According to HSE06 ΔSCF on r2SCAN geometries, an O atom (neighbours Ga at 1.86 Å (which has 4 O), Zn at 2.00 Å (4 O), In at 2.19 Å (5 O), In at 2.57 Å (4 O); 2.23 Å from the defect) at an O vacancy (charge 0; the missing O was bonded to 2 In and 1 Ga; nearest metals In at 1.5 Å, In at 2.0 Å, Ga at 2.1 Å, Ga at 3.2 Å and Zn at 3.4 Å) in amorphous multicomponent oxide with In, Ga and Zn cations in a mole ratio of 2:1:2 (remark: not checked against measurements; a learned potential made the glass) has an O 1s BE shift vs. mean O BE of the defect-free film of -0.07 eV. According to PBE0-D3(BJ)//ωB97X-D3(BJ), gaseous NbCl4(NEtMe) (name: tetrachloro(ethylmethylamido)niobium) (remark: not checked against measurements) has a vertical ionization energy of 9.42 eV, a vertical electron affinity (VEA) of 2.17 eV, an adiabatic electron affinity (AEA) of 2.54 eV and a vertical detachment energy (VDE) of the anion of 2.85 eV. According to HSE06, the complex formed by silicon-site aluminum and silicon-site aluminum in sinoite (disilicon dinitride oxide) (charge 0, spin 1, about C1 symmetry, nucleus: Si with 1 O at 1.61 Å and 3 N at 1.70 to 1.76 Å, 4.35 Å from the atom with the most spin) has an atomic spin population (Voronoi partitioning) of -0.004 electrons, a s-orbital spin population in the atom's PAW sphere of -0.003 electrons, a p contribution to the site's PAW-sphere spin magnetisation of -0.008 electrons and an atomic d spin population ρ<sub>d</sub> (PAW sphere) of 0.001 electrons. At the r2SCAN-D4//rev-vdW-DF2 level, solid Fe(C17H23)2 (C17H23 has SMILES CC(C)(C)c1c[c-](C(C)(C)C)c2ccccc12) (P21/c phase, molecular solid, 4 formula units in each primitive cell) (remark: the same calculation in rev-vdW-DF2 missed its lab check on differences between like compounds) shows an electronic energy change on sublimation (no vibrational terms) of 131.3 kJ mol⁻¹, a sublimation enthalpy at 298 K from the static energy with a −2RT correction of 126.4 kJ mol⁻¹ and a D4 dispersion correction to the static sublimation energy of 99.8 kJ mol⁻¹.